Calculated properties

1. thermal ALD of Cu on Cu(111) from Cu(hfac)2, then CH3CH2I, then H2, doses: 10 Pa for 2 s then 100 Pa for 10 s then 100 Pa for 10 s, with 5 s purges, hfac: hexafluoroacetylacetonate: a mean-field microkinetic model on optB88-vdW//rev-vdW-DF2 (worse than guessing on published processes) (remark: this model missed its lab check; the precursor already loosens a ligand as it lands; the model has no sink for the precursor's carbon, so any that stays limits growth) onset temperature of the ALD window in a scan from 50 to 400 °C 400 °C
2. thermal ALD Rh on Rh(100), pulse sequence [RhCl(CO)2]2 → N2H4, doses: 10 Pa for 2 s then 100 Pa for 10 s, with 5 s purges: a mean-field microkinetic model on r2SCAN+rVV10//rev-vdW-DF2 (worse than guessing on published processes) (remark: this model missed its lab check; depends on steps whose barriers are unknown; the model has no sink for the precursor's carbon, so any that stays limits growth) onset temperature of the ALD window in a scan from 50 to 400 °C 75 °C
3. Ru(acac)3/purge/O3/purge/H2/purge recipe for thermal ALD of Ru on Ru(10-11), doses: 10 Pa for 2 s then 100 Pa for 10 s then 100 Pa for 10 s, with 5 s purges, acac: acetylacetonate: a mean-field microkinetic model on optB88-vdW//rev-vdW-DF2 (worse than guessing on published processes) (remark: this model missed its lab check; the precursor already loosens a ligand as it lands; the model has no sink for the precursor's carbon, so any that stays limits growth; saturation is unsure, as dense layers rebuild the surface) onset temperature of the ALD window in a scan from 50 to 400 °C 150 °C
4. thermal ALD of Ni on Ni(111) from Ni(EtCp)2, then O2, then H2, doses: 10 Pa for 2 s then 100 Pa for 10 s then 100 Pa for 10 s, with 5 s purges: a mean-field microkinetic model on rev-vdW-DF2 (worse than guessing on published processes) (remark: this model missed its lab check; may miss an oxide, with no Hubbard U; the model has no sink for the precursor's carbon, so any that stays limits growth; the precursor may go on decomposing, so the real window may end far lower; the film may be impure; the window has gaps) onset temperature of the ALD window in a scan from 50 to 400 °C 125 °C
5. thermal atomic layer deposition of RuAl from RuCl4 followed by Al(C2H5)3 on the mixed Al/Ru-terminated RuAl(110) surface, doses: 10 Pa for 2 s then 100 Pa for 10 s, with 5 s purges: a mean-field microkinetic model on r2SCAN+rVV10//rev-vdW-DF2 (worse than guessing on published processes) (remark: this model missed its lab check; the window may not be saturated; growth from the precursor alone may be false; the precursor may be bound too weakly, as this method favours another spin; the slab's lower magnetic state isn't used; a dose's limit may be the assumed depth at some temperatures) onset temperature of the ALD window in a scan from 50 to 400 °C 125 °C, high-temperature end of the ALD window for a scan from 50 to 400 °C 200 °C
6. Pt(CH3)2(CO)2 + HI + H2 thermal ALD of Pt on an Pt(111) substrate, reactants dosed in the order listed, doses: 10 Pa for 2 s then 100 Pa for 10 s then 100 Pa for 10 s, with 5 s purges: a mean-field microkinetic model on optB88-vdW//rev-vdW-DF2 (worse than guessing on published processes) (remark: this model missed its lab check; the model has no sink for the precursor's carbon, so any that stays limits growth; saturation is unsure, as dense layers rebuild the surface) onset temperature of the ALD window in a scan from 50 to 400 °C 225 °C